Simulation summary

r²SCAN-D4/SMD//B3LYP-D4 gives the rupture of the Si–Si bond in SiH(SiH3)(OH)-SiH3 (a cluster representing silicon) on acid hydrolysis with H3O⁺ in aqueous medium (3 further explicit waters, etchant at 1 mol/L, associative path) (remark: this method missed its lab check; the change with temperature is unreliable; probably too high, as the hydronium must stay beside the bond) a base-10 logarithm of the per-bond Eyring rate in s⁻¹ at 80 °C and an etchant concentration of 1 mol L⁻¹ of -11.0 and a base-10 logarithm of the per-bond Eyring rate in s⁻¹ at 160 °C and an etchant concentration of 1 mol L⁻¹ of -8.6.
LC-ωPBE-D3(BJ)/SMD//B3LYP-D4 gives the Si–O bond-breaking reaction of the SiO2 model cluster SiF3-OSiH3 with HO2⁻ (O–O bond retained) in water (3 further explicit waters, etchant at 1 mol/L, associative path) (remark: this method missed its lab check; the change with temperature is unreliable) a base-10 logarithm of the per-bond Eyring rate in s⁻¹ at 80 °C and an etchant concentration of 1 mol L⁻¹ of 4.1.
PBE0-D3(BJ)/SMD//B3LYP-D4 predicts that borosilicate glass B-O scission by HF2⁻ (aqueous, cluster model B(OH)2-OSi(OH)3) (3 further explicit waters, etchant at 1 mol/L, associative path) (remark: this method missed its lab check; the change with temperature is unreliable; a lower path may exist) has a base-10 logarithm of the per-bond Eyring rate in s⁻¹ at 80 °C and an etchant concentration of 1 mol L⁻¹ of 5.7.
r²SCAN-D4/SMD//B3LYP-D4 predicts that hydrolysis of the Si–Ge bond in the SiGe cluster model Si(GeH3)3-GeH3 by H2O in aqueous solution (3 further explicit waters, in pure water, direct path with no adduct) (remark: this method missed its lab check; the change with temperature is unreliable; rough, as its top isn't a saddle; ωB97M-V's barriers for Ge and SiGe are far above those from measured etch rates) has a decadic logarithm of the Eyring–Polanyi rate per bond in s⁻¹ at 80 °C in neat water of -9.1 and a decadic logarithm of the Eyring–Polanyi rate per bond in s⁻¹ at 160 °C in neat water of -6.3.
PBE0-D3(BJ)/SMD//B3LYP-D4 gives HF-mediated Ga–O bond scission in the Ga2O3 model cluster Ga(OH)F(H2O)-OGa(OH)2(H2O) in water (3 further explicit waters, etchant at 1 mol/L, a path on which the metal first binds the new group) (remark: this method missed its lab check; the change with temperature is unreliable; the metal has fewer neighbors than in many solids, so may react far more easily than its film; the metal may hold too few waters; ωB97M-V's barriers on metals are below measured ones; forms with a further bridge, which can be much lower, were left out) a base-10 logarithm of the per-bond Eyring rate in s⁻¹ at 80 °C and an etchant concentration of 1 mol L⁻¹ of 7.8.
PBE0-D3(BJ)/SMD//B3LYP-D4 predicts that the aqueous cleavage of the In-O bond of In(OH)2(H2O)-OZn(OH)(H2O)2 (a cluster model of an oxide of In, Ga, Zn or Sn, such as IGZO or ITO) by HF with H3O⁺ (3 further explicit waters, etchant at 1 mol/L, its parts already together, a path on which the metal first binds the new group) (remark: this method missed its lab check; the change with temperature is unreliable; the metal has fewer neighbors than in many solids, so may react far more easily than its film; the metal may hold too few waters; ωB97M-V's barriers on metals are below measured ones; forms with a further bridge, which can be much lower, were left out) has a lg(k/s⁻¹) per bond from Eyring theory at 80 °C and c(preassociated etchant) = 1 mol/L of 7.0.
ωB97M-V/C-PCM//B3LYP-D4 predicts that the aqueous cleavage of the Si-C bond of SiF3-CH3 (a cluster model of a low-k organosilicate) by F⁻ (4 further explicit waters, etchant at 1 mol/L, associative path) (remark: this method missed its lab check; the change with temperature is unreliable) has a base-10 logarithm of the per-bond Eyring rate in s⁻¹ at 80 °C and an etchant concentration of 1 mol L⁻¹ of -5.7.
PBE0-D3(BJ)/SMD//B3LYP-D4 predicts that the wet-etch step in which aqueous HF2⁻ breaks the In-N bond of the InN cluster model In(OH)2(H2O)-NHIn(OH)2(H2O) (3 further explicit waters, etchant at 1 mol/L, a path on which the metal first binds the new group) (remark: this method missed its lab check; the change with temperature is unreliable; the metal has fewer neighbors than in many solids, so may react far more easily than its film; the metal may hold too few waters; ωB97M-V's barriers on metals are below measured ones; forms with a further bridge, which can be much lower, were left out) has a base-10 logarithm of the per-bond Eyring rate in s⁻¹ at 80 °C and an etchant concentration of 1 mol L⁻¹ of 2.3.
LC-ωPBE-D3(BJ)/SMD//B3LYP-D4 gives hydrolytic cleavage of the silicon–nitrogen bond of the SiCN model compound Si(OH)3-N(CH3)2 by H3O⁺ in aqueous acid (3 further explicit waters, etchant at 1 mol/L, associative path) (remark: this method missed its lab check; the change with temperature is unreliable; ωB97M-V's Si-N barriers are far below those from measured etch rates) a base-10 logarithm of the per-bond Eyring rate in s⁻¹ at 80 °C and an etchant concentration of 1 mol L⁻¹ of 8.4 and a base-10 logarithm of the per-bond Eyring rate in s⁻¹ at 160 °C and an etchant concentration of 1 mol L⁻¹ of 9.0.
LC-ωPBE-D3(BJ)/SMD//B3LYP-D4 predicts that the aqueous cleavage of the Si-O bond of Si-OH at a corner of the cage Si4O6, whose other corners bear H (a cluster model of SiO2) by H3PO4 (3 further explicit waters, etchant at 1 mol/L, associative path) (remark: this method missed its lab check; the change with temperature is unreliable) has a base-10 logarithm of the per-bond Eyring rate in s⁻¹ at 80 °C and an etchant concentration of 1 mol L⁻¹ of 3.2 and a base-10 logarithm of the per-bond Eyring rate in s⁻¹ at 160 °C and an etchant concentration of 1 mol L⁻¹ of 3.0.
DLPNO-CCSD(T)/CBS//B3LYP-D4 plus ωB97M-V/SMD solvation gives the splitting of the Si–Br bond in SiH2(SiH3)–Br (a cluster mimicking Si after halogen-based etching) on reaction with HF under aqueous conditions (3 further explicit waters, etchant at 1 mol/L, associative path) (remark: this method missed its lab check; the change with temperature is unreliable; rough, as its top isn't a saddle) a base-10 logarithm of the per-bond Eyring rate in s⁻¹ at 80 °C and an etchant concentration of 1 mol L⁻¹ of 5.8.
ωB97M-V/C-PCM//B3LYP-D4 gives HF-mediated Si–Ge bond scission in the SiGe model cluster Si(SiH3)2(OH)-GeH3 in water (3 further explicit waters, etchant at 1 mol/L, associative path) (remark: this method missed its lab check; the change with temperature is unreliable; ωB97M-V's barriers for Ge and SiGe are far above those from measured etch rates) a base-10 logarithm of the per-bond Eyring rate in s⁻¹ at 80 °C and an etchant concentration of 1 mol L⁻¹ of -1.1.
r²SCAN-D4/SMD//B3LYP-D4 predicts that the hydrolytic cleavage of the Si–H bond in Si(OH)F2-H in liquid water (3 further explicit waters, in pure water, associative path) (remark: this method missed its lab check; the change with temperature is unreliable) has a decadic logarithm of the Eyring–Polanyi rate per bond in s⁻¹ at 80 °C in neat water of 3.8 and a decadic logarithm of the Eyring–Polanyi rate per bond in s⁻¹ at 160 °C in neat water of 4.1.
PBE0-D3(BJ)/SMD//B3LYP-D4 gives the aqueous cleavage of the Si-N bond of Si(OH)3-N(SiH3)2 (a cluster model of silicon nitride) by water (3 further explicit waters, in pure water, associative path) (remark: this method missed its lab check; the change with temperature is unreliable; ωB97M-V's Si-N barriers are far below those from measured etch rates) a decadic logarithm of the Eyring–Polanyi rate per bond in s⁻¹ at 80 °C in neat water of -2.8 and a decadic logarithm of the Eyring–Polanyi rate per bond in s⁻¹ at 160 °C in neat water of -1.9.
PBE0-D3(BJ)/SMD//B3LYP-D4 predicts that the aqueous cleavage of the Ge-Ge bond of GeH2(GeH3)-GeH3 (a cluster model of germanium) by water (helped by F⁻) (3 further explicit waters, etchant at 1 mol/L, direct path with no adduct) (remark: this method missed its lab check; the change with temperature is unreliable; ωB97M-V's barriers for Ge and SiGe are far above those from measured etch rates) has a base-10 logarithm of the per-bond Eyring rate in s⁻¹ at 80 °C and an etchant concentration of 1 mol L⁻¹ of -10.7.
r²SCAN-D4/SMD//B3LYP-D4 predicts that the aqueous cleavage of the Si-O bond of SiF3-OAs(OH)2 (a cluster model of arsenic-doped oxide) by F⁻ (3 further explicit waters, etchant at 1 mol/L, associative path) (remark: this method missed its lab check; the change with temperature is unreliable) has a base-10 logarithm of the per-bond Eyring rate in s⁻¹ at 80 °C and an etchant concentration of 1 mol L⁻¹ of 8.7.
ωB97M-V/C-PCM//B3LYP-D4 gives In–N bond rupture by aqueous HCl attack on the [In(OH)3–NH2]⁻ cluster used to model InN in alkali (3 further explicit waters, etchant at 1 mol/L, its parts already together, a path on which the metal first binds the new group) (remark: this method missed its lab check; the change with temperature is unreliable; the metal has fewer neighbors than in many solids, so may react far more easily than its film; the metal may hold too few waters; ωB97M-V's barriers on metals are below measured ones) a lg(k/s⁻¹) per bond from Eyring theory at 80 °C and c(preassociated etchant) = 1 mol/L of 7.2.
LC-ωPBE-D3(BJ)/SMD//B3LYP-D4 predicts that the Si–H bond-breaking reaction of the model silicon cluster SiH(SiH3)2-H with HF2⁻ in water (4 further explicit waters, etchant at 1 mol/L, associative path) (remark: this method missed its lab check; the change with temperature is unreliable) has a base-10 logarithm of the per-bond Eyring rate in s⁻¹ at 80 °C and an etchant concentration of 1 mol L⁻¹ of -0.8.
r²SCAN-D4/SMD//B3LYP-D4 predicts that Si-N cleavage in SiH(NH2)2-NHSiH3 (cluster model of H-rich nitride or polysilazane, etchant: OH⁻, solvent: water) (3 further explicit waters, etchant at 1 mol/L, associative path) (remark: this method missed its lab check; the change with temperature is unreliable; ωB97M-V's Si-N barriers are far below those from measured etch rates) has a base-10 logarithm of the per-bond Eyring rate in s⁻¹ at 80 °C and an etchant concentration of 1 mol L⁻¹ of 3.7.
DLPNO-CCSD(T)/CBS//B3LYP-D4 plus ωB97M-V/SMD solvation gives the aqueous cleavage of the Si-Si bond of Si(SiH3)(PH2)(OH)-SiH3 (a cluster model of silicon with phosphorus) by HF (3 further explicit waters, etchant at 1 mol/L, associative path) (remark: this method missed its lab check; the change with temperature is unreliable) a base-10 logarithm of the per-bond Eyring rate in s⁻¹ at 80 °C and an etchant concentration of 1 mol L⁻¹ of -4.1.
ωB97M-V/C-PCM//B3LYP-D4 predicts that aqueous acid attack by H3O⁺ on cluster-modeled low-k organosilicate (SiF3-CH3) with hydrolytic Si-C bond rupture (4 further explicit waters, etchant at 1 mol/L, associative path) (remark: this method missed its lab check; the change with temperature is unreliable; probably too high, as the hydronium must stay beside the bond) has a base-10 logarithm of the per-bond Eyring rate in s⁻¹ at 80 °C and an etchant concentration of 1 mol L⁻¹ of -15.9 and a base-10 logarithm of the per-bond Eyring rate in s⁻¹ at 160 °C and an etchant concentration of 1 mol L⁻¹ of -12.5.
PBE0-D3(BJ)/SMD//B3LYP-D4 predicts that the aqueous cleavage of the Si-N bond of Si(NH2)2-NH in the ring Si(NH2)2NH(SiH2NH)2 (a cluster model of silicon nitride) by F⁻ (3 further explicit waters, etchant at 1 mol/L, associative path) (remark: this method missed its lab check; the change with temperature is unreliable; ωB97M-V's Si-N barriers are far below those from measured etch rates) has a base-10 logarithm of the per-bond Eyring rate in s⁻¹ at 80 °C and an etchant concentration of 1 mol L⁻¹ of -0.6.
PBE0-D3(BJ)/SMD//B3LYP-D4 gives Si-Cl bond breaking in SiH3-Cl (etch species: HF2⁻, solvent: water) (3 further explicit waters, etchant at 1 mol/L, associative path) (remark: this method missed its lab check; the change with temperature is unreliable; rough, as its top isn't a saddle) a base-10 logarithm of the per-bond Eyring rate in s⁻¹ at 80 °C and an etchant concentration of 1 mol L⁻¹ of 8.0.
r²SCAN-D4/SMD//B3LYP-D4 gives the Si–O bond-breaking reaction of HF with the tin silicate cluster Si(OH)3-OSn(OH)3 in water (3 further explicit waters, etchant at 1 mol/L, associative path) (remark: this method missed its lab check; the change with temperature is unreliable; the metal has fewer neighbors than in many solids, so may react far more easily than its film; the metal may hold too few waters; forms with a further bridge, which can be much lower, were left out) a base-10 logarithm of the per-bond Eyring rate in s⁻¹ at 80 °C and an etchant concentration of 1 mol L⁻¹ of 3.7.